Computed values

| crystal | symmetry | system | method | surface energy [J/m2] |
|---|---|---|---|---|
| Ti3Fe2Pd | P4/mmm | (110) surface, 8.1 Å film | MACE-MPA-0 (machine-learned potential) | 2.0 |
| Ti4SnC2P | P-6m2 | (11-20) surface, 7.9 Å film | PBEsol | 2.4 |